DFT results

gas-phase dissociation ZnMe(CH2SiMe3) → ZnMe + CH2SiMe3 by r2SCAN-D4//ωB97X-D3(BJ) (remark: not checked against measurements) -> 0 K bond dissociation energy 2.99 eV
GaMe3 adsorbed on α-cristobalite SiO2(101) with 4.9 Si-CH3 per nm², coverage 0.61 per nm², intact by HSE06-D3//r2SCAN+rVV10 (remark: not checked against measurements) -> E_ads (negative for stable adsorption) -0.47 eV